Computed values

Task: estimate the GGA-PBE result for MgCdSn2O6 (space group R3).
Answer: theoretical largest energy gap near the Fermi level 1.596 eV and theoretical HOMO-LUMO gap 1.596 eV

Task: estimate the GGA-PBE result for indium at the silver position (In_Ag) in rhombohedral AgNi (space group #166) (1 out of 16).
Answer: largest on-site spin moment 0.085 μB

Q: What does HSE06@PBE give for a (110) film of PbSe (about 9 Å thick, with Sn for the outermost Pb)?
A: The E_vac − E_CBM is 3.84 eV.

Q: What does RPBE give for a neutral N vacancy (next to 2 Hf, 2 Nb and 2 Zr) in Hf2Zr3NbN6 (space group P2/m) (24-atom cell, from the pure elements) (remark: doubtful: it includes the strain energy of another functional's geometry)?
A: The E_f is 2.05 eV.

Task: estimate the HSE result for SnSi2CGe2 (space group P3m1).
Answer: theoretical direct band gap 0.157 eV

Q: What does PBE+D3 give for trigonal In3As2Sb(11-20) surface (space group #156) (t_film = 6.6 Å) (remark: doubtful: it includes the strain energy of another functional's geometry)?
A: The γ_surf is 0.57 J/m².

Task: estimate the r²SCAN result for rhombohedral ordered In1.5Al0.5O3 (space group #146).
Answer: volume 11.6 Å^3/atom

Q: What does MACE-MPA-0 (machine-learned potential) give for antimony at the cobalt position (Sb_Co) in orthorhombic CoLi2Cl4 (space group #65) (1 out of 4)?
A: The substitutional energy is -0.37 eV.

Q: What does mBJ give for orthorhombic ZrAl2O5 (space group #63)?
A: The electron band mass is 4.45 m_0.

Task: estimate the r2SCAN+D3(BJ) result for a sheet of W2SSe3 (space group C2/m) (2 layers).
Answer: average nearest-neighbor distance ⟨dNN⟩ 2.468 Å, out-of-plane distance between the outermost atoms 9.977 Å and average interlayer spacing 6.554 Å

Q: What does GGA-PBEsol give for lead at the tantalum position (Pb_Ta) in trigonal ordered Ta0.5Nb0.5C (space group #156) (1 out of 9)?
A: The unit cell dimension a is 3.050 Å, the unit cell dimension c is 5.742 Å, the mean distance between the dopant and its 6 nearest neighbours is 2.501 Å and the lattice volume change on a per-atom basis is 1.965 %.

Q: What does GGA-PBE give for a neutral silicon vacancy defect (Vac_Si) (next to 2 Si and 2 Sn) in monoclinic SnSi2 (space group #8) (30-atom simulation cell)?
A: The theoretical largest energy gap near the Fermi level is 0.202 eV and the theoretical HOMO-LUMO gap is 0.000 eV.